Simulation summary

crystal; symmetry; functional; remark; result
B4 Ba1 Rh6; P6/mmm; r²SCAN; -; "reflectance (450 nm) 41 %; reflectance (550 nm) 49 %; reflectance (633 nm) 54 %; reflectance (650 nm) 55 %"
Ni1 Pt6 Ti1; P4/mmm; r²SCAN; -; resistivity times mean free path along worst axis 11.5 ×10⁻¹⁶ Ω m²
Cl6 K1 Nb1 Tl1; P-31c; r2SCAN+rVV10; -; "electrons per atom (filled shells, K 3p) 6.0; band centre from the valence band top (filled shells, K 3p) -13.83 eV; electrons per atom (filled shells, Tl 6s) 2.0; band centre from the valence band top (filled shells, Tl 6s) -4.68 eV; electrons per atom (filled shells, Tl 6p) 0.7; electrons per atom (filled shells, Nb 4d) 3.5"
Ag6 F5 S1; C2/m; r²SCAN; -; "mean Bader charge (Ag) 0.72 e; mean Bader charge (S) -0.57 e; mean Bader charge (F) -0.75 e"
Sb1 Sn2 Te3 Y6; C2/m; r2SCAN+rVV10; -; "plasma frequency 2.99 eV; rms Fermi velocity 7.09 ×10⁵ m/s; resistivity times mean free path 39.6 ×10⁻¹⁶ Ω m²; lowest plasma frequency 2.80 eV; highest plasma frequency 3.12 eV; resistivity times mean free path along best axis 35.9 ×10⁻¹⁶ Ω m²"
Rh2 Sc3 Y2; C2/m; r²SCAN; -; elastic constant (C46) 3.8 GPa
Au4 In1 Sc1; C2/m; r²SCAN; -; formation energy -0.54 eV per atom
At1 Cl2 Y1; C2/m; r2SCAN+rVV10; -; "field gradient Vzz (Y) -2.36 ×10²¹ V/m²; field gradient's asymmetry (Y) 0.10; field gradient Vzz (At) -33.3 ×10²¹ V/m²; field gradient's asymmetry (At) 0.22; field gradient Vzz (Cl) -4.02 ×10²¹ V/m²; field gradient's asymmetry (Cl) 0.55"
Ag2 La8 Mg1; C2/m; r²SCAN; -; resistivity times mean free path along worst axis 28.2 ×10⁻¹⁶ Ω m²
Y3RhPt2Ga2Sn; Amm2; r²SCAN; -; states at Fermi level with spin-orbit coupling 0.57 per eV per atom
Zr2FeCo3; P63/mmc; r²SCAN; -; "largest spin moment within a sphere 2.77 μB; best other order less best altermagnet -128 meV per magnetic atom"
C1 Fe2 Ge2 Sc2; C2/m; r²SCAN; -; "field gradient Vzz (Ge) 6.31 ×10²¹ V/m²; field gradient's asymmetry (Ge) 0.27; quadrupole coupling size (Ge) 29.9 MHz; highest NQR line (Ge) 4.96 MHz; field gradient Vzz (C) -1.91 ×10²¹ V/m²; field gradient's asymmetry (C) 0.43"
Al1 Ba1 Sn3; Cmcm; r²SCAN; metallic, and in good metals electrons carry most of the heat; "bulk over shear modulus 3.02; longitudinal sound speed 3.38 km/s; transverse sound speed 1.62 km/s; mean sound speed 1.82 km/s; Debye temperature 175 K; minimum lattice thermal conductivity 0.38 W/(m K)"
Mo2 Ni1 O8 Tl1; P-3m1; r2SCAN+U; -; "theoretical least direct gap 0.48 eV; theoretical band gap with spin-orbit coupling 0.18 eV"
In3 Mg3 Pt1 Rh2; P-62m; r²SCAN; -; "electrons per atom (filled shells, Rh 4d) 8.6; band centre from the Fermi level (filled shells, Rh 4d) -2.18 eV; electrons per atom (filled shells, Pt 5d) 9.4; band centre from the Fermi level (filled shells, Pt 5d) -3.48 eV; electrons per atom (filled shells, In 5s) 1.3; band centre from the Fermi level (filled shells, In 5s) -6.13 eV"
Br1 Cl8 Pu2; P-1; HSE06; -; theoretical band gap 1.57 eV
Fe1 Mn6 N2 Zn1; P4/mmm; r²SCAN; -; bulk modulus 124 GPa
Ag1 Au8 Ga6; R-3; r²SCAN; -; "field gradient Vzz (Ag) 4.20 ×10²¹ V/m²; field gradient's asymmetry (Ag) 0.00; field gradient Vzz (Ga) -1.44 ×10²¹ V/m²; field gradient's asymmetry (Ga) 0.82; quadrupole coupling size (Ga) 5.97 MHz; highest NQR line (Ga) 3.31 MHz"
CaAgF4; I41/a; r²SCAN; -; "Neel temperature 17 K; mean field temperature 24 K; Curie Weiss temperature -22 K; magnon bandwidth 13 meV; fastest magnon speed 8.1 km/s; slowest magnon speed 4.4 km/s"
GdErAg2S4; Cmm2; HSE06; 4f levels left out; theoretical least direct gap 2.23 eV
Br5 Hg1 Sn1 Tl1; C2/c; r2SCAN+rVV10; -; formation energy -0.70 eV per atom
Rb2 Se6 Tc3; C2/c; r2SCAN+rVV10 shifted to the HSE06 gap; -; "refractive index at long wavelengths 3.08; electronic permittivity 9.50; refractive index at 589 nm 3.92; birefringence at long wavelengths 0.129; birefringence at 589 nm 0.594; onset of direct absorption at 1 per μm 1.71 eV"
Al3 Ga2 Ti3; Pmmm; r²SCAN; -; formation energy -0.47 eV per atom
Fe1 P1 Se1; P2_1/c; r2SCAN shifted to the HSE06 gap; -; "theoretical onset above band gap 0.08 eV; onset of direct absorption at 10 per μm 2.23 eV; direct absorption at 589 nm 0.00 per μm; efficiency of an ideal solar cell 0.5 μm thick by direct absorption 18.6 %"
Th3 Tl5; Cmcm; r²SCAN; -; formation energy -0.25 eV per atom
Mg14ZnNiO16; Pmmm; r²SCAN; -; mean spins with what they induce (Ni) 1.93 μB
Ni3Co2Sb(PO4)6; P1; HSE06; -; theoretical least direct gap 0.44 eV
Au5 La8 Ru1; I-4; r²SCAN; -; "mean Bader basin volume (La) 24.7 Å³; mean Bader basin volume (Ru) 30.1 Å³; mean Bader basin volume (Au) 35.3 Å³"
B2 Ni1 O6 Si1; R-3; r2SCAN+U; -; "hole mass (in the ab plane) 1.9 m_e; hole mass (along c) 4.0 m_e"
Br8 Li5 Mn1; Cmmm; r2SCAN+U shifted to the HSE06 gap; -; "refractive index at 589 nm (along a) 1.50; refractive index at 589 nm (along b) 1.66; refractive index at 589 nm (along c) 1.95"
N2 Sn1 Y3; P6_3/mmc; r²SCAN; -; "electrons per atom (filled shells, N 2p) 4.1; band centre from the Fermi level (filled shells, N 2p) -3.68 eV"
B1 Sn3 Zr5; P6_3/mcm; r²SCAN; -; volume 20.5 Å³ per atom